We ran PBEsol+DMFT at 600 K, paramagnetic on Cr1 Nb1 O6 V1 (space group #65) (double counting: following, kelvin: 600) and found that its E_g (DMFT, paramagnetic) is 0.5 eV, its maximum persistent local moment μ_loc (one Cartesian component, paramagnetic DMFT) is 2.9 μB and its largest equal-time local moment along one axis in DMFT is 3.07 μB.